| compound | symmetry | method | formation energy [eV per atom] |
|---|---|---|---|
| Hf₃SiO₈ | R3̄, #148 | GGA-PBE | -3.03 |